Relaxed structures from a DFT study of P on Si's site next to Y on Hf's site in HfSiO4 (I41/amd)

They can include metastable forms, forms that only their symmetry keeps from distorting, and reference structures, such as a clean host or a free molecule. Many lattices were held, and may come from another functional. Learned potentials proposed many of the starting structures, and made any amorphous part.

A supercell with the defect (15 Hf, 64 O, 1 P, 15 Si and 1 Y atoms), relaxed in r2SCAN:
96
Lattice="-6.5812 -6.5812 -5.9708 -6.5812 6.5812 5.9708 -6.5812 6.5812 -5.9708" pbc="T T T"
O -13.162 0.432 -10.788
Si -13.162 1.648 -9.709
O -14.382 1.633 -8.642
O -11.943 1.633 -8.642
Hf -9.878 1.648 -8.208
O -9.888 -2.862 -7.794
O -9.888 -0.43 -7.794
O -16.458 3.724 -7.791
O -9.867 3.723 -7.791
O -13.163 3.677 -7.231
Si -9.872 -1.646 -6.718
Hf -13.162 1.653 -6.713
Si -16.49 4.936 -6.707
Si -9.835 4.935 -6.707
O -11.08 1.638 -6.308
O -8.652 1.642 -6.297
O -8.642 -1.645 -5.66
O -17.724 4.936 -5.653
O -8.601 4.936 -5.652
O -11.077 -1.646 -5.633
O -15.344 4.936 -5.577
O -10.981 4.935 -5.576
Hf -6.581 -1.646 -5.184
Si -9.872 1.645 -5.223
Y -13.162 4.936 -5.247
Hf -6.581 4.936 -5.216
O -6.581 -3.724 -4.833
O -13.162 0.373 -4.788
O -6.581 0.433 -4.833
O -13.161 2.767 -4.821
O -6.581 2.857 -4.818
O -13.162 7.104 -4.82
O -9.873 0.428 -4.147
O -9.872 2.857 -4.139
O -16.452 7.014 -4.139
O -9.873 7.014 -4.139
Hf -9.878 -1.646 -3.731
Si -13.162 1.594 -3.727
Si -6.581 1.642 -3.738
Hf -16.489 4.936 -3.725
Hf -9.836 4.935 -3.725
Si -13.162 8.277 -3.727
O -7.796 -1.646 -3.347
O -5.366 -1.646 -3.346
O -7.791 4.935 -3.316
O -5.371 4.936 -3.316
O -14.368 4.936 -3.138
O -11.955 4.936 -3.137
O -7.801 1.657 -2.671
O -5.362 1.657 -2.671
O -14.373 1.626 -2.64
O -11.951 1.625 -2.639
O -14.373 8.246 -2.639
O -11.951 8.247 -2.639
Si -6.581 -1.646 -2.262
Hf -9.865 1.641 -2.238
Hf -3.297 1.641 -2.238
P -13.162 4.936 -2.2
Si -6.581 4.936 -2.232
Hf -9.865 8.23 -2.238
O -9.876 -0.434 -1.82
O -3.286 -0.434 -1.82
O -9.855 3.719 -1.823
O -9.854 6.152 -1.823
O -6.581 -0.387 -1.26
O -6.581 3.718 -1.166
O -13.162 3.756 -1.202
O -13.162 6.116 -1.202
O -6.581 6.153 -1.166
O -13.163 10.305 -1.164
Hf -13.162 1.603 -0.753
Hf -13.162 8.269 -0.753
Hf -6.581 1.637 -0.742
Si -9.871 4.936 -0.747
O -11.091 1.648 -0.326
O -2.071 1.648 -0.326
O -8.663 1.651 -0.337
O -4.499 1.651 -0.337
O -11.091 8.223 -0.326
O -8.663 8.22 -0.337
O -11.101 4.936 0.311
O -8.666 4.936 0.338
Si -9.871 1.645 0.748
Si -3.291 1.645 0.748
Hf -6.581 4.936 0.737
Si -9.871 8.226 0.748
O -6.581 2.917 1.182
O -9.87 2.862 1.823
O -3.292 2.862 1.823
O -9.87 7.01 1.824
O -9.871 9.438 1.831
Hf -9.865 4.936 2.24
O -7.802 4.936 2.665
O -5.361 4.936 2.665
Si -6.581 4.936 3.727
O -6.581 6.148 4.807

A supercell with the defect (15 Hf, 64 O, 1 P, 15 Si and 1 Y atoms), relaxed in HSE06:
96
Lattice="-6.5812 -6.5812 -5.9708 -6.5812 6.5812 5.9708 -6.5812 6.5812 -5.9708" pbc="T T T"
O -13.162 0.435 -10.79
Si -13.162 1.648 -9.709
O -14.379 1.635 -8.639
O -11.945 1.635 -8.639
Hf -9.879 1.649 -8.209
O -9.888 -2.859 -7.796
O -9.888 -0.433 -7.796
O -16.457 3.726 -7.792
O -9.867 3.727 -7.793
O -13.162 3.682 -7.227
Si -9.872 -1.646 -6.718
Hf -13.162 1.655 -6.712
Si -16.489 4.935 -6.706
Si -9.835 4.935 -6.707
O -11.078 1.64 -6.31
O -8.655 1.644 -6.3
O -8.644 -1.646 -5.657
O -17.722 4.934 -5.65
O -8.603 4.935 -5.651
O -11.074 -1.646 -5.631
O -15.346 4.935 -5.574
O -10.979 4.936 -5.575
Hf -6.581 -1.646 -5.182
Si -9.872 1.646 -5.223
Y -13.162 4.936 -5.248
Hf -6.581 4.935 -5.216
O -6.581 -3.727 -4.835
O -13.163 0.375 -4.791
O -6.581 0.436 -4.835
O -13.162 2.765 -4.822
O -6.581 2.855 -4.819
O -13.161 7.107 -4.823
O -9.872 0.431 -4.146
O -9.871 2.855 -4.138
O -16.453 7.017 -4.138
O -9.871 7.017 -4.138
Hf -9.879 -1.646 -3.731
Si -13.162 1.594 -3.728
Si -6.581 1.641 -3.738
Hf -16.491 4.935 -3.726
Hf -9.834 4.936 -3.726
Si -13.162 8.277 -3.728
O -7.792 -1.645 -3.348
O -5.369 -1.645 -3.348
O -7.788 4.936 -3.318
O -5.374 4.936 -3.318
O -14.365 4.936 -3.139
O -11.959 4.936 -3.139
O -7.798 1.655 -2.669
O -5.364 1.655 -2.669
O -14.371 1.624 -2.638
O -11.954 1.623 -2.638
O -14.371 8.246 -2.638
O -11.954 8.246 -2.638
Si -6.581 -1.645 -2.262
Hf -9.864 1.641 -2.238
Hf -3.298 1.641 -2.238
P -13.162 4.936 -2.2
Si -6.581 4.936 -2.231
Hf -9.865 8.23 -2.238
O -9.876 -0.437 -1.822
O -3.286 -0.437 -1.822
O -9.856 3.722 -1.826
O -9.856 6.149 -1.826
O -6.58 -0.39 -1.256
O -6.581 3.721 -1.164
O -13.162 3.758 -1.201
O -13.162 6.113 -1.2
O -6.581 6.151 -1.164
O -13.162 10.307 -1.163
Hf -13.162 1.6 -0.753
Hf -13.162 8.271 -0.754
Hf -6.581 1.636 -0.742
Si -9.872 4.935 -0.748
O -11.088 1.647 -0.329
O -2.074 1.647 -0.329
O -8.665 1.65 -0.339
O -4.496 1.651 -0.339
O -11.088 8.225 -0.329
O -8.666 8.221 -0.339
O -11.099 4.935 0.314
O -8.669 4.935 0.34
Si -9.871 1.645 0.748
Si -3.291 1.645 0.748
Hf -6.581 4.936 0.736
Si -9.871 8.227 0.748
O -6.581 2.915 1.18
O -9.871 2.859 1.825
O -3.291 2.859 1.825
O -9.871 7.012 1.825
O -9.873 9.435 1.833
Hf -9.864 4.936 2.24
O -7.799 4.936 2.663
O -5.363 4.936 2.663
Si -6.581 4.936 3.726
O -6.581 6.145 4.809

A supercell with the defect (15 Hf, 64 O, 1 P, 15 Si and 1 Y atoms), relaxed in PBEsol:
96
Lattice="-6.5812 -6.5812 -5.9708 -6.5812 6.5812 5.9708 -6.5812 6.5812 -5.9708" pbc="T T T"
O -13.162 0.431 -10.797
Si -13.162 1.649 -9.709
O -14.384 1.634 -8.632
O -11.941 1.634 -8.632
Hf -9.878 1.649 -8.208
O -9.888 -2.864 -7.803
O -9.888 -0.427 -7.803
O -16.455 3.722 -7.8
O -9.869 3.722 -7.8
O -13.162 3.676 -7.218
Si -9.873 -1.646 -6.718
Hf -13.162 1.654 -6.713
Si -16.485 4.935 -6.706
Si -9.839 4.936 -6.706
O -11.083 1.639 -6.317
O -8.651 1.643 -6.307
O -11.08 -1.646 -5.623
O -8.64 -1.646 -5.65
O -17.722 4.935 -5.642
O -15.335 4.935 -5.567
O -10.99 4.935 -5.567
O -8.603 4.936 -5.642
Hf -6.581 -1.645 -5.186
Si -9.873 1.646 -5.223
Y -13.162 4.936 -5.248
Hf -6.581 4.936 -5.216
O -6.581 -3.722 -4.844
O -13.163 0.375 -4.801
O -6.581 0.431 -4.844
O -13.163 2.776 -4.829
O -6.581 2.86 -4.827
O -13.162 7.096 -4.829
O -9.873 0.426 -4.138
O -9.873 2.86 -4.13
O -16.452 7.012 -4.13
O -9.873 7.012 -4.13
Hf -9.877 -1.645 -3.73
Si -13.163 1.597 -3.728
Si -6.581 1.642 -3.738
Hf -16.488 4.935 -3.724
Hf -9.837 4.936 -3.725
Si -13.162 8.273 -3.728
O -7.798 -1.645 -3.354
O -5.364 -1.645 -3.354
O -7.793 4.936 -3.325
O -5.369 4.936 -3.325
O -14.373 4.935 -3.151
O -11.952 4.936 -3.151
O -7.803 1.656 -2.661
O -5.359 1.656 -2.661
O -14.376 1.626 -2.631
O -11.949 1.626 -2.631
O -14.376 8.244 -2.632
O -11.949 8.244 -2.631
Si -6.581 -1.645 -2.26
Hf -9.865 1.641 -2.238
Hf -3.297 1.641 -2.238
P -13.162 4.936 -2.203
Si -6.581 4.936 -2.232
Hf -9.865 8.23 -2.238
O -9.873 -0.432 -1.829
O -3.289 -0.432 -1.829
O -9.856 3.717 -1.832
O -9.856 6.154 -1.832
O -6.58 -0.385 -1.248
O -6.581 3.716 -1.156
O -13.162 3.752 -1.193
O -13.162 6.119 -1.193
O -6.581 6.156 -1.156
O -13.162 10.303 -1.154
Hf -13.162 1.604 -0.754
Hf -13.162 8.267 -0.754
Hf -6.581 1.637 -0.742
Si -9.871 4.935 -0.747
O -11.093 1.648 -0.336
O -2.069 1.648 -0.336
O -8.66 1.652 -0.346
O -4.502 1.652 -0.347
O -11.093 8.224 -0.336
O -8.66 8.22 -0.346
O -11.103 4.935 0.321
O -8.663 4.935 0.348
Si -9.87 1.645 0.748
Si -3.292 1.645 0.748
Hf -6.581 4.936 0.737
Si -9.871 8.227 0.748
O -6.581 2.915 1.17
O -9.871 2.864 1.833
O -3.292 2.864 1.833
O -9.871 7.007 1.833
O -9.871 9.44 1.841
Hf -9.866 4.936 2.24
O -7.804 4.936 2.654
O -5.358 4.936 2.655
Si -6.581 4.936 3.726
O -6.581 6.15 4.817

A supercell with the defect (15 Hf, 64 O, 1 P, 15 Si and 1 Y atoms), relaxed in RPBE:
96
Lattice="-6.5812 -6.5812 -5.9708 -6.5812 6.5812 5.9708 -6.5812 6.5812 -5.9708" pbc="T T T"
O -13.162 0.427 -10.787
Si -13.162 1.648 -9.708
O -14.388 1.633 -8.642
O -11.937 1.634 -8.642
Hf -9.878 1.648 -8.208
O -9.887 -2.868 -7.793
O -9.887 -0.424 -7.793
O -16.454 3.718 -7.79
O -9.87 3.718 -7.79
O -13.162 3.674 -7.225
Si -9.872 -1.646 -6.718
Hf -13.162 1.655 -6.711
Si -16.483 4.935 -6.706
Si -9.841 4.936 -6.707
O -11.087 1.639 -6.307
O -8.647 1.641 -6.296
O -8.636 -1.646 -5.659
O -17.723 4.935 -5.651
O -8.602 4.936 -5.652
O -11.084 -1.646 -5.634
O -15.328 4.934 -5.579
O -10.997 4.935 -5.58
Y -13.162 4.936 -5.25
Hf -6.581 -1.646 -5.184
Si -9.873 1.645 -5.223
Hf -6.581 4.936 -5.215
O -6.581 -3.719 -4.833
O -13.163 0.374 -4.79
O -6.581 0.428 -4.833
O -13.162 2.783 -4.818
O -6.581 2.863 -4.816
O -13.161 7.088 -4.819
O -9.873 0.423 -4.148
O -9.875 2.863 -4.141
O -16.45 7.008 -4.141
O -9.875 7.008 -4.141
Hf -9.877 -1.646 -3.73
Si -13.162 1.601 -3.728
Si -6.581 1.642 -3.738
Hf -16.486 4.935 -3.727
Hf -9.839 4.936 -3.727
Si -13.162 8.27 -3.728
O -7.801 -1.645 -3.343
O -5.36 -1.645 -3.343
O -7.797 4.936 -3.315
O -5.366 4.936 -3.315
O -11.95 4.936 -3.15
O -14.375 4.935 -3.15
O -7.806 1.657 -2.671
O -5.356 1.657 -2.671
O -14.38 1.629 -2.641
O -11.945 1.628 -2.64
O -14.379 8.241 -2.641
O -11.945 8.241 -2.641
Si -6.581 -1.645 -2.259
Hf -9.865 1.641 -2.237
Hf -3.297 1.641 -2.237
P -13.162 4.936 -2.205
Si -6.581 4.936 -2.231
Hf -9.865 8.23 -2.237
O -9.872 -0.428 -1.819
O -3.289 -0.428 -1.819
O -9.857 3.714 -1.823
O -9.857 6.157 -1.822
O -6.58 -0.384 -1.255
O -13.162 3.748 -1.201
O -6.581 3.712 -1.166
O -13.162 6.123 -1.201
O -6.581 6.16 -1.166
O -13.162 10.299 -1.165
Hf -13.162 1.604 -0.753
Hf -13.162 8.267 -0.754
Hf -6.581 1.636 -0.74
Si -9.871 4.935 -0.747
O -11.096 1.649 -0.326
O -2.065 1.649 -0.325
O -8.656 1.651 -0.336
O -4.505 1.652 -0.336
O -11.097 8.223 -0.326
O -8.657 8.22 -0.336
O -11.107 4.935 0.312
O -8.66 4.935 0.337
Si -9.87 1.645 0.748
Si -3.292 1.645 0.748
Hf -6.581 4.936 0.736
Si -9.871 8.226 0.748
O -6.581 2.916 1.181
O -9.87 2.867 1.823
O -3.292 2.867 1.823
O -9.87 7.004 1.823
O -9.87 9.444 1.831
Hf -9.866 4.936 2.24
O -7.807 4.936 2.664
O -5.355 4.936 2.665
Si -6.581 4.936 3.726
O -6.581 6.153 4.807
